DFT results

Within HSE06+D3(BJ), Sc2S2Se (R-3m, rhombohedral) is found to have a volume per atom of 21.3 Å³/atom.
NbAs6O12 (R-3, rhombohedral) was studied in DFT (r2SCAN), where its volume per atom equals 15.0 Å³/atom.
Within HISS+SOC, WCo2Zn (P4/mmm) (-2.4% biaxial strain in the (001) plane) is found to have a calculated energy band gap of 0.00 eV.
potassium sodium lanthanum fluoride (K2NaLaF6) (I4/m, tetragonal) (+1.5% (001) biaxial strain) was studied in DFT (r2SCAN), where its volume per atom equals 17.9 Å³/atom.
C44H34N2O6 (P-1, triclinic) was studied in r2SCAN+D3(BJ) (remark: doubtful: it includes the strain energy of another functional's geometry), where its formation energy from the elements equals -0.20 eV atom⁻¹.
Within hybrid DFT (HSE06), intermetallic PtMn (P4/mmm, tetragonal) (+2% (100) biaxial strain) is found to have a net magnetic moment μ of 0.00 μ_B/atom.
cesium thulium sulfide (CsTmS2) (R-3m, rhombohedral) was studied in DFT (PBEsol), where its largest local magnetic moment (spin contribution) equals 1.640 Bohr magnetons.
tantalum titanium carbide (TaTi2C2) (P6_3/mmc, hexagonal) was studied in DFT (PBEsol), where its formation energy from the elements equals -0.70 eV atom⁻¹.
AgSbF4 (P4/mmm) was studied in RS-DDH, where its calculated smallest direct gap equals 4.892 eV and its median ħω of optical transitions equals 10.78 eV.
Within DFT (r2SCAN), NbIr (P2/m) is found to have an average distance from the Ir site to its 12 nearest neighbors of 2.824 Å.
Within DFT (r2SCAN), intermetallic Nb2Co (P-3m1, trigonal) is found to have a mean density of states in a window of roughly ±0.2 eV centred on E_F of 0.760 states/eV per atom, a spin polarization near the Fermi level of 26.30 % and a largest local magnetic moment (spin contribution) of 1.583 Bohr magnetons.
Within DFT (PBEsol), intermetallic NiCu5 (P2/m, monoclinic) is found to have a formation energy from the elements of 0.00 eV atom⁻¹.
Within r2SCAN+D3(BJ), phosphorus (Pa-3, cubic) is found to have a photon energy at which the absorption coefficient reaches 10 μm⁻¹ of 2.609 eV, a R(589 nm) of 22.94 %, a 589 nm refractive index of 2.834, an absorption index k at 589 nm of 0.103, a 193 nm refractive index of 1.788 and an absorption index k at 193 nm of 0.000. Experimentally, P (white, I-43m) has a refractive index of 2.093 (at 657 nm).
hafnium indium nitride (Hf5In2N3) (R-3m, rhombohedral) was studied in DFT (PBEsol), where its volume per atom equals 15.4 Å³/atom.
Within DFT (PBEsol), calcium lanthanum manganese arsenide (CaLaMn4As4) (P4/mmm, tetragonal) is found to have a compression modulus of 97 GPa.
Hg5SSeTe3 (R3m, rhombohedral) was studied in PET-OMAD-S (machine-learned potential), where its volume per atom equals 31.6 Å³/atom.